First-principles data

platinum digermanide (PtGe₂) (Fm-3m) by hybrid DFT (HSE06) => mean density of states in a window of roughly ±0.2 eV centred on E_F 0.341 states/eV per atom, average v_F 8.792 10⁵ m/s
intermetallic YAgCuIn (F-43m) by DFT (r2SCAN) => mean density of states in a window of roughly ±0.2 eV centred on E_F 0.332 states/eV per atom, average v_F 7.451 10⁵ m/s, Drude ħω_p (rms average over x, y and z) 4.944 eV, direction-averaged ρλ 15.45 10⁻¹⁶ Ω m²
GeSn9 (R3m) by DFT (LDA) => mean density of states in a window of roughly ±0.2 eV centred on E_F 0.047 states/eV per atom
WC-type NbN (P-6m2), at 2.5 GPa by TM => mean density of states in a window of roughly ±0.2 eV centred on E_F 0.103 states/eV per atom
YRhAuCu (Pmmm) by rev-vdW-DF2 => mean density of states in a window of roughly ±0.2 eV centred on E_F 0.133 states/eV per atom
lutetium manganese silicide (LuMn₂Si₂) (I4/mmm) by DFT-PBEsol => mean density of states in a window of roughly ±0.2 eV centred on E_F 0.506 states/eV per atom, spin polarization near E_F 1.49 %, largest local magnetic moment (spin contribution) 1.663 μ_B
Sc4AuZn3 (P4/mmm) by hybrid DFT (HSE06) => mean density of states in a window of roughly ±0.2 eV centred on E_F 0.375 states/eV per atom
La₂Ni₂SiP (P-6m2) by DFT-PBEsol => mean density of states in a window of roughly ±0.2 eV centred on E_F 0.618 states/eV per atom, G_H 41.71 GPa, Young's modulus (Voigt–Reuss–Hill average) 111.0 GPa, single-crystal elastic constant C11 168.8 GPa, single-crystal elastic constant C12 101.1 GPa, single-crystal elastic constant C13 73.10 GPa
Pb₂CaBiBr₂Cl (P4/mmm) by hybrid DFT (HSE06) => mean density of states in a window of roughly ±0.2 eV centred on E_F 0.111 states/eV per atom, G_H 13.08 GPa, Young's modulus (Voigt–Reuss–Hill average) 34.43 GPa, single-crystal elastic constant C11 71.75 GPa, single-crystal elastic constant C12 14.13 GPa, single-crystal elastic constant C13 11.14 GPa
intermetallic TaRu₂Co (P4/mmm) by DFT-PBEsol => mean density of states in a window of roughly ±0.2 eV centred on E_F 1.091 states/eV per atom, average v_F 3.954 10⁵ m/s, G_H 138.8 GPa, Young's modulus (Voigt–Reuss–Hill average) 359.6 GPa, single-crystal elastic constant C11 408.1 GPa, single-crystal elastic constant C12 223.3 GPa
niobium indium zinc carbide (Nb₄InZnC₂) (P-6m2) by SCAN => mean density of states in a window of roughly ±0.2 eV centred on E_F 0.384 states/eV per atom
hafnium niobium titanium nitride (HfNb₂TiN₂) (Pm) by r2SCAN+SOC => mean density of states in a window of roughly ±0.2 eV centred on E_F 0.376 states/eV per atom
SnSi₆C (P3m1) by r2SCAN+SOC => mean density of states in a window of roughly ±0.2 eV centred on E_F 0.139 states/eV per atom
intermetallic ZrAgPdAu (Pmmm) by DFT (r2SCAN) => mean density of states in a window of roughly ±0.2 eV centred on E_F 0.651 states/eV per atom, average v_F 4.647 10⁵ m/s
zirconium indium selenide (ZrInSe) (P4/nmm) by SCAN+rVV10 => mean density of states in a window of roughly ±0.2 eV centred on E_F 0.463 states/eV per atom
intermetallic PtAu₅ (Cmmm), -3.6% biaxial strain in the (100) plane by AM05 => mean density of states in a window of roughly ±0.2 eV centred on E_F 0.275 states/eV per atom